Calculated properties

(10-10)-oriented Hf2GaN surface in P6_3/mmc, #194, 8.3 Å film / HSE06 / theoretical energy band gap 0.00 eV
In2Al in Fddd, #70 / PBEsol / theoretical energy band gap 0.00 eV
LaPdGaAl2, (100) film, about 9 Å thick ({100} on the underlying tetragonal axes), with In for the outermost Al / PBEsol / theoretical energy band gap 0.00 eV
(001)-oriented WCr surface in Imma, #74, 8.5 Å film / HSE06 / theoretical energy band gap 0.00 eV
Cs2PuO2Cl4 in C2/m, (001) surface, 11.8 Å film / HSEsol / theoretical energy band gap 2.88 eV
(110)-oriented MgZrIrIn surface in F-43m, #216, 9.3 Å film / HSE06 / theoretical energy band gap 0.00 eV
Hg2Zn3Te5 in Cm, #8 / HSE06 / theoretical energy band gap 1.09 eV
(110)-oriented InAu2Sb surface in P4/mmm, #123, 8.4 Å film / HSE06 / theoretical energy band gap 0.00 eV
SrAuP in P-6m2, #187 / PBEsol+D3 / theoretical energy band gap 0.00 eV
Bi3SbS6, (110) film, about 8 Å thick (on the ordered crystal's own axes) / mTASK / theoretical energy band gap 1.22 eV
(10-10)-oriented YSc2Al6 surface in P6/mmm, #191, 6.7 Å film / SG4 / theoretical energy band gap 0.00 eV
(0001)-oriented Rh2In3 surface in P-3m1, #164, 16.4 Å film / HSE06 / theoretical energy band gap 0.00 eV
(110)-oriented PtPd8As2 surface in C2/m, #12, 11.5 Å film / r2SCAN / theoretical energy band gap 0.00 eV
HfTi2SiO8 in Imm2 / r2SCAN / theoretical energy band gap 2.14 eV
(100)-oriented LaIrRhSnP surface in P4/nmm, #129, 6.2 Å film / HSE12 / theoretical energy band gap 0.00 eV
ZrCl in P-3m1, sheet, 3 layers / HSE03 / theoretical energy band gap 0.00 eV
Ag2SnS2Se in Cmc2_1, #36 / r2SCAN+D3(BJ) / theoretical energy band gap 0.47 eV
Fe2PdNi in I4/mmm, (100) surface, 7.2 Å film / HSEsol / theoretical energy band gap 0.00 eV
(010)-oriented In4GaTe5 surface in Immm, #71, 9.2 Å film / HSE12s / theoretical energy band gap 0.00 eV
Sr2ZnO2I2 in I4/mmm, sheet, 1 layer / HSE06+D3 / theoretical energy band gap 3.16 eV
Ba3Ti2MnO9 in P-3m1, #164 / HSE06 / theoretical energy band gap 2.89 eV
Ga2GeO5 in Cmcm, #63 / LDA / theoretical energy band gap 2.57 eV
HfNiSi3 in Cmmm, #65 / LDA / theoretical energy band gap 0.00 eV
MgBeGe2P4 in C2, #5 / GW (G₀W₀@r2SCAN) / theoretical energy band gap 2.08 eV